HSE06 ΔSCF on r2SCAN+rVV10 geometries predicts that a Cl atom (in Cl4HOSi2; bonded to Si; one of 4 alike) of the adsorbed product of the step O-Si(SiCl3)Cl2* + H2O → O-Si(SiCl3)Cl(OH)* + HCl (earlier: Si2Cl6 binds at O-H and loses Cl as HCl; SiCl3 = trichlorosilyl) on amorphous InGaZnO₄ with 6.9 OH groups/nm² (adsorbed at an areal density of 0.86/nm²) (remark: not checked against measurements; one small patch, and a learned potential made the glass; the surface is metastable, as it has a lower form; the product may have lower forms) has a Cl 2p3/2 XPS chemical shift referenced to the Cl atom bonded to Si in the free Si₂Cl₆ molecule of -1.27 eV. HSE06 ΔSCF on r2SCAN+rVV10 geometries predicts that a C atom (in C2H8NSi; bonded to 3 H and N; one of 2 alike) of the adsorbed product of the step O-SiH(NMe2)2* → O-SiH2(NMe2)* + MeN=CH2 (earlier: SiH(NMe2)3 binds at O-H and loses NMe2 as HNMe2) on SiO₂(101) (α-cristobalite, single SiOH: 4.9 nm⁻²) (adsorbed at an areal density of 0.61/nm²) (remark: its lab check passed, but had no case like this; the product may have lower forms) has an EB(C 1s) (adsorbate-free surface E_vac = 0, calibrated to one experimental line) of 291.41 eV.